When an iron interstitial (Fe$_\text{i}$) in alpha-Al$_2$O$_3$ (charge +2, atom: O with 4 Al at 1.89 to 2.06 Å and 1 Fe at 1.95 Å, 2.0 Å from the defect) is calculated with PBEsol ΔSCF on r²SCAN geometries (remark: such values missed their lab check; the ground state's spin is unsure), the ΔBE(O 1s) vs. defect-free bulk is 1.26 eV.